Calculated properties

At the r2SCAN on HSE06 geometries level, Y at the Hf position in hafnium(IV) oxide (HfO₂) in Pca2₁ (charge +1, spin 1, about C1 symmetry, nucleus: Hf with 7 O at 2.05 to 2.21 Å, 4.2 Å from the atom with the most spin) (remark: a lower, rearranged state exists; the defect's images may have set the spin's place; the electron may be partly the host's own) shows a site spin magnetisation (Voronoi-cell integration) of -0.017 electrons.